Calculated properties

1. α-quartz SiO2(0001) covered with geminal silanols at a density of 9.7 nm⁻², band of the antisymmetric Si-O stretch of OH bonded to Si (mixed with the bend of OH bonded to Si; 2 modes per cell) at the reacting site before the step O-H* + HfCl4 → O-HfCl3* + HCl, 1.4 nm² supercell: GGA-PBEsol (remark: not checked against measurements; rough, from few k-points) infrared intensity (per cell, summed over both in-plane directions) 480 km/mol